Calculated properties

When O-deficient site (V_O) with 2 H added, close to the a-Al2O3/a-In3GaZn2O8 interface (2.6 Å into the amorphous In3GaZn2O8 from interface 1) is calculated with HSE06 (remark: one site in one model; one charge is only metastable; the glass itself may hold the carrier; the passivant doesn't stay bonded at the defect; the defect moves or rebonds away from this site; includes a wider rearrangement of the stack; an unsure charge correction; this method missed its lab check), the defect level (+4/+3) above E_V of a-In3GaZn2O8 is 2.31 eV. When an O vacancy near the interface of amorphous HfO2 on amorphous In3GaZn2O8 (4.0 Å into the amorphous In3GaZn2O8 from interface 1, at a site bonded to 3 In + 1 Zn) is calculated with TASK (remark: one site in one model; the glass itself may hold the carrier; the defect moves or rebonds away from this site; not converged with the cell's size; a lower structure may be missing; the same calculation in HSE06 missed its lab check), the defect level (+2/0) above E_V of a-In3GaZn2O8 is 1.74 eV.